Q: What does SevenNet-0 (machine-learned potential) give for Ge2ZrSnO6 (I4mm)?
A: The softest optical mode frequency at q = 0 (negative if unstable) is -261.1 1/cm.

Task: estimate the PET-OMat-S (machine-learned potential) result for Ge3Si3N8 (P-6, hexagonal) (uniaxially strained by +2% along [0001], zero transverse strain).
Answer: E_strained − E_unstrained 6.235 meV atom⁻¹ and tension-positive uniaxial stress 8.474 GPa

Q: What does DFT-PBE give for Al2O3 (R-3) (-4.5% biaxial strain in the (0001) plane)?
A: The effective mass of electrons is 0.41 m₀.

Task: estimate the DFT-r2SCAN result for cobalt distannide (I4/mcm, tetragonal).
Answer: softest optical mode frequency at q = 0 (negative if unstable) 98.74 1/cm

Task: estimate the PBE+D3(BJ) result for Pt3SSe5 (P3m1, trigonal) (under uniaxial strain of -0.5% in the [11-20] direction).
Answer: volume 19.3 A^3/atom

Q: What does PET-MAD-S 1.6 (machine-learned potential) give for HfPtS2Te2 (Cm)?
A: The heat of formation is -0.86 eV per atom.

Q: What does DFT-PBEsol give for SnZnNiCo (P4mm, tetragonal) ((001) biaxial strain, ε_∥ = +2.4%, ε_⊥ = 0)?
A: The magnetic moment is 0.18 μB/atom.

Task: estimate the PET-OMat-S+D3(BJ) (machine-learned potential) result for AlBNAs (P-6m2) (+1% biaxial strain in the (0001) plane).
Answer: volume 15.6 A^3/atom

Q: What does DFT-PBEsol give for AlB2-type vanadium diboride (P6/mmm, hexagonal)?
A: The resistivity–mean free path product in the basal plane is 7.621 10⁻¹⁶ Ω m² and the (ρλ)_c is 6.270 10⁻¹⁶ Ω m².

In experiments on CoSb3 (Im-3), the formation enthalpy is -16 kcal/mol (single crystal, 298 K).
Q: What does WC give for cobalt triantimonide skutterudite (remark: doubtful: it includes the strain energy of another functional's geometry)?
A: The heat of formation is -0.22 eV per atom.

Task: estimate the DFT-PBEsol result for BaFeSnTe4 (I-4).
Answer: calculated energy band gap 0.00 eV

Q: What does DFT-PBEsol give for SnSiGe2 (Pm, monoclinic) (under uniaxial strain of +2% in the [001] direction)?
A: The a-axis lattice constant is 7.123 Å, the b-axis length is 4.102 Å, the c-axis lattice parameter is 10.26 Å, the ρ_calc is 4.854 g/cm3, the mean nearest-neighbour distance is 2.471 Å and the d_min(Sn–first shell) is 2.603 Å.

Task: estimate the DFT-PBEsol result for ZrHfBa3O7 (I4mm, tetragonal).
Answer: volume 15.8 A^3/atom

Task: estimate the DFT-PBEsol result for BiKO2 (R-3m, rhombohedral).
Answer: softest optical mode frequency at q = 0 (negative if unstable) -52.11 1/cm

Task: estimate the DFT-PBEsol result for Sn7Si3 (Imm2, orthorhombic) (under biaxial strain of -2% in the (001) plane).
Answer: density of states within about 0.2 eV of the Fermi energy 0.500 states/eV per atom, E_strained − E_unstrained 3.689 meV atom⁻¹ and half-trace of the in-plane stress tensor (compression negative) -1.313 GPa

Task: estimate the PET-OMat-S (machine-learned potential) result for a sheet of ZnGeSe2.
Answer: heat of formation -0.34 eV per atom